HfZrTiNi4As3P (space group Pm) (+2% biaxial strain parallel to (001), zero out-of-plane strain) was studied in r2SCAN, where its calculated band gap equals 0.00 eV.
Na3CrH6 (space group C2/m) (-1.5% biaxial strain parallel to (001), zero out-of-plane strain) was studied in HSE06, where its calculated band gap equals 4.46 eV.
CrVZrN3 (space group P3m1) was studied in OFR2 (remark: doubtful), where its calculated band gap equals 0.00 eV.
Within GW (G₀W₀@r2SCAN), C2H18CdN2O12S2 (space group P-1) (at 1 GPa) is found to have a calculated band gap of 8.04 eV.
CrNiPd6 (space group P4/mmm) was studied in PBEsol (remark: not the ground state; doubtful), where its calculated band gap equals 0.00 eV.
Within HSE12s, HfNbZn6 (space group P4/mmm) is found to have a calculated band gap of 0.00 eV.
L12 TiPt3 was studied in LDA, where its calculated band gap equals 0.00 eV.
Within r2SCAN, MgMoF6 (space group P-31c) ((0001) biaxial strain, ε = +1.6%) is found to have a calculated band gap of 0.52 eV.